low-density amorphous structure of InGaZnO4 at 4.75 grams per cubic centimetre, O atom (bonded to 1 In, 1 Ga and 1 Zn; 2.42 Å from the defect) at an O vacancy holding two H (charge +2; as one H on metal and a hydroxyl; the missing O was bonded to 2 In, 1 Ga and 1 Zn; nearest metals Zn at 2.0 Å, Ga at 2.1 Å, In at 2.6 Å, In at 2.7 Å and Ga at 3.3 Å) by HSE06 on r2SCAN geometries (remark: such values missed their lab check; a learned potential made the glass) => quadrupole coupling C_Q of ¹⁷O 4.88 MHz